First-principles data

tetragonal Al12Mo2NbTi in I4/mmm, #139, neutral point defect Nb(Al) (next to 8 Al, 2 Mo, 1 Nb and 1 Ti), relative to the pure elements, supercell of 32 atoms by PET-OMat-S (machine-learned potential) → E_form 1.1 eV